cubic diamond (carbon), vanadium on a lattice site, charge +1, V relaxed off the site by PBEsol (partly with r²SCAN force constants) + T-matrix (remark: not checked against measurements; from a small supercell, whose images affect the defect strongly) → first (lowest) phonon-scattering resonance frequency, from phase shifts, whether sharp or broad 9.1 THz
zinc-blende gallium antimonide in F-43m, cubic, silicon on the gallium site, charge +1 by r²SCAN + T-matrix (remark: not checked against measurements; the defect's scattering is probably a little low; a charged defect's resonance can depend on the cell's size) → first (lowest) phonon-scattering resonance frequency, from phase shifts, whether sharp or broad 2.6 THz